First-principles data

crystal; case; theory; remark; result
amorphous In2O3; "O atom (bonded to 4 In; 2.78 Å from the defect) at an O vacancy holding one H (charge +1; as H on metal; the missing O was bonded to 4 In; nearest metals In at 2.2 Å, In at 2.3 Å, In at 2.3 Å, In at 2.6 Å and In at 3.9 Å)"; DFT-r2SCAN; "such values missed their lab check; a learned potential made the glass; the sign means little, as η is near 1"; "electric quadrupole coupling constant C_Q of the O-17 nucleus 1.87 MHz; electric-field-gradient (EFG) asymmetry η 0.92"
amorphous InGaO_x (In/Ga = 1/2); "O atom (bonded to 3 Ga; 2.46 Å from the defect) at an O vacancy (charge +2; the missing O was bonded to 3 Ga; nearest metals Ga at 1.9 Å, Ga at 2.2 Å, Ga at 2.6 Å, In at 2.8 Å and Ga at 3.1 Å)"; HSE06 on r²SCAN geometries; "such values missed their lab check; a learned potential made the glass; includes a lasting rearrangement of the glass"; electric quadrupole coupling constant C_Q of the O-17 nucleus 6.49 MHz
In-Ga-Zn oxide (amorphous, 4:1:1 metal atomic ratio); "O atom (bonded to 2 In and 1 Zn; 3.07 Å from the defect) at an O vacancy holding one H (charge -1; as H on metal; the missing O was bonded to 3 In and 1 Zn; nearest metals In at 1.9 Å, Zn at 2.2 Å, In at 2.3 Å, In at 2.5 Å and Ga at 3.2 Å)"; HSE06 on r²SCAN geometries; "such values missed their lab check; a learned potential made the glass; it may ionize in a larger cell; metals trap two of the electrons, and in HSE06 such forms are almost never as stable as charge +1"; electric quadrupole coupling constant C_Q of the O-17 nucleus 5.71 MHz
In-Ga-Zn oxide (amorphous, 1:4:1 metal atomic ratio); "O atom (bonded to 1 In and 2 Ga; 3.76 Å from the defect) at interstitial H (charge +1; as a hydroxyl; nearest metals Ga at 2.4 Å, Ga at 2.4 Å, Ga at 2.8 Å, Zn at 2.9 Å and Ga at 3.0 Å)"; LAK on r²SCAN geometries; "such values missed their lab check; a learned potential made the glass"; electric quadrupole coupling constant C_Q of the O-17 nucleus 5.81 MHz
amorphous In-Ga-Zn oxide (In:Ga:Zn = 3:1:1); "O atom (bonded to 4 In; 2.53 Å from the defect) at an O vacancy with one H 3.4 Å away (charge -1; as H on metal; the missing O was bonded to 2 In, 1 Ga and 1 Zn; the metals nearest to the vacant site are In at 1.9 Å, In at 1.9 Å, In at 2.5 Å, Zn at 2.5 Å and Ga at 3.3 Å)"; HSE06 on r²SCAN geometries; "such values missed their lab check; a learned potential made the glass; metals trap two of the electrons, and in HSE06 such forms are almost never as stable as charge +1"; electric quadrupole coupling constant C_Q of the O-17 nucleus -3.87 MHz
amorphous InGaO_x (In/Ga = 1/1); "O atom (bonded to 1 In and 2 Ga; 2.74 Å from the defect) at interstitial H (charge -1; as a hydroxyl; nearest metals Ga at 2.3 Å, Ga at 2.5 Å, In at 2.6 Å, Ga at 2.6 Å and In at 2.9 Å)"; DFT-r2SCAN; "such values missed their lab check; a learned potential made the glass; metals trap two of the electrons, and in HSE06 such forms are almost never as stable as charge +1; includes a lasting rearrangement of the glass"; "electric quadrupole coupling constant C_Q of the O-17 nucleus 6.00 MHz; electric-field-gradient (EFG) asymmetry η 0.47"
In-Ga-Zn oxide (amorphous, 5:1:6 metal atomic ratio); "O atom (bonded to 3 In and 1 Zn; 2.83 Å from the defect) at interstitial H (charge +1; as a hydroxyl; nearest metals Zn at 2.4 Å, In at 2.5 Å, In at 2.6 Å, In at 2.7 Å and In at 3.0 Å)"; LAK on r²SCAN geometries; "such values missed their lab check; a learned potential made the glass; the structure isn't a minimum in HSE06"; electric quadrupole coupling constant C_Q of the O-17 nucleus -1.59 MHz
In-Ga-Zn oxide (amorphous, 5:1:3 metal atomic ratio); O atom (bonded to 2 In and 1 Zn at 1.92 to 2.10 Å), quenched sample no. 6, free of defects; LAK on r²SCAN geometries; "such values missed their lab check; a learned potential made the glass"; electric quadrupole coupling constant C_Q of the O-17 nucleus 3.72 MHz
In-Ga-Zn oxide (amorphous, 1:3:6 metal atomic ratio); "O atom (bonded to 4 Zn; 3.22 Å from the defect) at interstitial H (charge -1; as a hydroxyl; nearest metals Zn at 2.4 Å, Ga at 2.4 Å, Zn at 2.5 Å, Zn at 2.6 Å and Ga at 2.6 Å)"; DFT-r2SCAN; "such values missed their lab check; a learned potential made the glass; metals trap two of the electrons, and in HSE06 such forms are almost never as stable as charge +1; includes a lasting rearrangement of the glass; the sign means little, as η is near 1"; "electric quadrupole coupling constant C_Q of the O-17 nucleus -2.42 MHz; electric-field-gradient (EFG) asymmetry η 0.93"
amorphous InZnO_x (In/Zn = 1/3); "O atom (bonded to 1 In and 2 Zn; 2.79 Å from the defect) at an O vacancy (charge 0; the missing O was bonded to 2 In and 2 Zn; nearest metals In at 1.5 Å, In at 2.0 Å, Zn at 2.5 Å, Zn at 2.9 Å and Zn at 3.0 Å)"; DFT-r2SCAN; "such values missed their lab check; a learned potential made the glass; includes a lasting rearrangement of the glass"; "electric quadrupole coupling constant C_Q of the O-17 nucleus 3.48 MHz; electric-field-gradient (EFG) asymmetry η 0.79"
amorphous In-Ga-Zn oxide (In:Ga:Zn = 3:2:1); O atom (bonded to 2 In, 1 Ga and 1 Zn at 1.90 to 2.23 Å), defect-free, quenched sample 8; LAK on r²SCAN geometries; "such values missed their lab check; a learned potential made the glass"; electric quadrupole coupling constant C_Q of the O-17 nucleus 1.78 MHz
amorphous Ga-Zn oxide (Ga:Zn = 1:5); "O atom (bonded to 1 Ga and 3 Zn; 3.80 Å from the defect) at an O vacancy (charge 0; the missing O was bonded to 1 Ga and 3 Zn; nearest metals Ga at 1.6 Å, Zn at 1.7 Å, Zn at 2.6 Å, Zn at 2.8 Å and Ga at 3.2 Å)"; DFT-r2SCAN; "such values missed their lab check; a learned potential made the glass"; "electric quadrupole coupling constant C_Q of the O-17 nucleus -2.95 MHz; electric-field-gradient (EFG) asymmetry η 0.73"
low-density a-InGaZnO4 model with ρ = 5.53 g·cm⁻³; "O atom (bonded to 2 Ga and 1 Zn; to 1 In, 2 Ga and 1 Zn without the defect; 1.48 Å from the defect) at an O vacancy (charge +2; the missing O was bonded to 1 In, 1 Ga and 2 Zn; nearest metals Zn at 1.5 Å, Ga at 2.3 Å, In at 2.4 Å, Ga at 3.2 Å and Zn at 3.3 Å)"; HSE06 on r²SCAN geometries; "such values missed their lab check; a learned potential made the glass"; electric quadrupole coupling constant C_Q of the O-17 nucleus 4.88 MHz
amorphous GaZnO_x (Ga/Zn = 1/1); "O atom (bonded to 2 Ga and 1 Zn; 3.74 Å from the defect) at interstitial H (charge -1; as a hydroxyl; nearest metals Zn at 2.4 Å, Zn at 2.4 Å, Zn at 2.6 Å, Zn at 2.7 Å and Zn at 3.2 Å)"; DFT-r2SCAN; "such values missed their lab check; a learned potential made the glass; metals trap two of the electrons; includes a lasting rearrangement of the glass"; "electric quadrupole coupling constant C_Q of the O-17 nucleus 5.01 MHz; electric-field-gradient (EFG) asymmetry η 0.21"
In-Ga-Zn oxide (amorphous, 1:1:4 metal atomic ratio); "O atom (bonded to 2 In and 2 Zn; 3.92 Å from the defect) at an O vacancy with one H 3.8 Å away (charge -1; as H on metal; the missing O was bonded to 1 In, 1 Ga and 2 Zn; the metals nearest to the vacant site are Zn at 1.6 Å, In at 1.6 Å, Zn at 2.1 Å, Zn at 2.4 Å and Ga at 2.9 Å)"; HSE06 on r²SCAN geometries; "such values missed their lab check; a learned potential made the glass; it may ionize in a larger cell; metals trap two of the electrons, and in HSE06 such forms are almost never as stable as charge +1"; electric quadrupole coupling constant C_Q of the O-17 nucleus -4.29 MHz
In-Ga-Zn oxide (amorphous, 10:1:1 metal atomic ratio); O atom (bonded to 4 In at 2.07 to 2.22 Å), quenched sample no. 6, free of defects; r²SCAN with semicore states; "such values missed their lab check; a learned potential made the glass"; electric quadrupole coupling constant C_Q of the O-17 nucleus 2.63 MHz